- Sr2Cu6As5 (I4/mmm), (101) surface, 4.1 Å film: rev-vdW-DF2 work function φ 3.91 eV
- orthorhombic Ba₃Ga₂Pd₂(100) (Immm), d_slab = 4.3 Å: PBEsol work function φ 2.83 eV
- monoclinic Fe₂Pd₅Pt₂(100) (C2/m), d_slab = 8.2 Å: vdW-DF work function φ 4.73 eV
- tetragonal AgF₂ (argentic fluoride) (I4/mcm), (101)-oriented surface, d_slab = 8.6 Å: vdW-DF-cx work function φ 7.05 eV
- CoNiSn4 (R-3m), (11-20) surface, 6.5 Å film: HSE06 work function φ 4.49 eV
- tetragonal AgBaMg(100) (I4/mmm), d_slab = 9.4 Å: LDA (remark: doubtful) work function φ 2.89 eV
- tetragonal Ga₂HfNb₂(100) (P4/mbm), d_slab = 7.0 Å: r²SCAN work function φ 4.02 eV
- cubic Nb₂SnTi(110) (F-43m), d_slab = 9.3 Å: PBEsol work function φ 4.34 eV
- TaCu5 (P4/mmm), (101) surface, 5.2 Å film: HSE06 work function φ 4.47 eV
- hexagonal AsHf₂P(11-20) (P6₃/mmc), d_slab = 9.2 Å: HSE06 work function φ 3.87 eV
- tetragonal GaNSr(100) (P4/nmm), d_slab = 7.5 Å: PBEsol work function φ 2.36 eV
- tetragonal AsCa₂PSn₂(110) (P4mm), d_slab = 5.9 Å: BEEF-vdW work function φ 4.12 eV
- hexagonal AlNSiTi(10-10) (P6₃mc), d_slab = 9.8 Å: PBEsol (remark: doubtful: a label or description may not fit the structure that was computed) work function φ 3.79 eV
- orthorhombic PtY₃(100) (Pnma), d_slab = 3.5 Å: PBEsol work function φ 2.74 eV
- orthorhombic Ge₂LaNi(001) (Cmcm), d_slab = 6.3 Å: LDA work function φ 3.93 eV
- trigonal Co₄CuNi(11-20) (P3m1), d_slab = 4.9 Å: SOGGA work function φ 4.47 eV